HSE gives In4AsP2Sb (space group I-42m) (remark: doubtful: it includes the strain energy of another functional's geometry) a formation energy referenced to the I-42m phases of In4P3Sb and In4As3Sb of 7.274 meV/atom.